Calculated properties

thermal ALD of Cu on Cu(111) from [Cu(Me-amd)]2, then O3, then H2, doses: 10 Pa for 2 s then 100 Pa for 10 s then 100 Pa for 10 s, with 5 s purges, Me-amd: N,N'-dimethylacetamidinate by a mean-field microkinetic model on rev-vdW-DF2 (worse than guessing on published processes) (remark: this model missed its lab check; the precursor already loosens a ligand as it lands; the model has no sink for the precursor's carbon, so any that stays limits growth; saturation is unsure, as dense layers rebuild the surface; unlimited, CVD-like growth from an endless supply of gas, with solid C favoured) -> net number of Cu atoms deposited per unit area per cycle at 200 °C 200 atoms/nm², net number of Cu atoms deposited per unit area per cycle at 400 °C 240000 atoms/nm²